{"formula": "tetragonal chromium monoboride", "case": "at 10 GPa", "xc": "r2SCAN", "density of states within about 0.2 eV of the Fermi level [states/eV per atom]": 0.459}
{"formula": "CCl2F3I", "sg": "Cmce", "case": "-1.2% [001] uniaxial strain", "xc": "r2SCAN+D3(BJ)", "calculated smallest direct gap [eV]": 2.513}
{"formula": "WTi2Al3", "sg": "Amm2", "case": "+1.2% [001] uniaxial strain", "xc": "rSCAN", "calculated band gap [eV]": 0.00}
{"formula": "ZrTaSTe3", "sg": "P3m1", "case": "-1.5% biaxial strain in the (0001) plane", "xc": "optB88-vdW", "density of states within about 0.2 eV of the Fermi level [states/eV per atom]": 0.674, "mean in-plane stress, positive in tension [GPa]": -1.564}